compound & space group & system & functional & remark & result \\
\hline
ordered Cd$_{0.25}$Hg$_{0.75}$Te & #38 & Bi atom occupying a Hg lattice site (site 1 of 2), substituted fraction x = 1/12 & DFT-PBEsol & - & ΔE$_{sub}$ 1.14 eV \\
Co$_6$LiZnGa$_4$ & #139 & - & DFT-r2SCAN & - & average volume per atom 11.3 Å³ per atom \\
La3Ru2Zn9 & C2/m & neutral O interstitial, 28-atom cell & DFT-PBEsol & - & electronic density of states near the Fermi level (within about 0.4 eV) 0.556 states/eV per atom \\
AuAg$_3$In(11-20) slab & #160 & d$_{slab}$ = 8.9 Å & DFT-PBEsol & - & surface energy σ 0.87 J m⁻² \\
Mn$_2$Co$_4$Ga$_2$C(101) slab & #139 & d$_{slab}$ = 16.8 Å & DFT-HSE06 & - & max. atomic spin moment m$_s$ 3.503 μB \\
Y$_8$GeAs$_4$S$_3$ & #166 & neutral Y vacancy (next to 3 As, 1 Ge and 2 S), vs. pure elements, 32 atoms/cell & r²SCAN+SOC & doubtful: it includes the strain energy of another functional's geometry & energy of formation 4.37 eV \\
MgHfRhGa & F-43m & neutral H interstitial, 32-atom cell, from the pure elements & DFT-PBEsol & - & energy of formation -0.16 eV \\
ordered Hg$_{0.5}$Zn$_{0.5}$S & #33 & - & Stillinger-Weber (force field) & - & average volume per atom 22.3 Å³ per atom \\
ScAsO3 & R3m & Ge substituting for As, 1 in 7 & DFT-PBEsol & - & total spin moment m$_s$ of the cell 1 μB \\
IrPtSn$_4$(101) slab & #123 & d$_{slab}$ = 7.4 Å & BLYP & doubtful: it includes the strain energy of another functional's geometry & surface energy σ 0.29 J m⁻² \\
TaRuCoZn & F-43m & (110) surface, 16.9 Å film & DFT-r2SCAN & - & surface energy σ 2.68 J m⁻² \\
ZrTaSn$_2$S$_8$ & #10 & neutral Zr-on-Sn antisite defect (site 1 of 2), vs. pure elements, 24 atoms/cell & rVV10 & - & energy of formation -3.03 eV \\
Zr$_2$Sn$_2$S$_7$Se & #6 & nanosheet, 1L & DFT (LDA) & doubtful: it includes the strain energy of another functional's geometry & E$_f$ -0.94 eV atom⁻¹ \\
Ba2HoNbO6 & Fm-3m & (110) surface, 5.9 Å film & DFT-PBEsol & - & average nearest-neighbour interatomic distance 2.097 angstrom; slab thickness between the outermost nuclei 5.089 angstrom; smallest interatomic separation 1.827 angstrom \\
Y$_3$GeC & #221 & - & DFT-HSE06 & - & electronic density of states near the Fermi level (within about 0.4 eV) 0.369 states/eV per atom \\
Zr4TaC4 & I4/m & - & DFT-r2SCAN & - & electronic density of states near the Fermi level (within about 0.2 eV) 0.454 states/eV per atom \\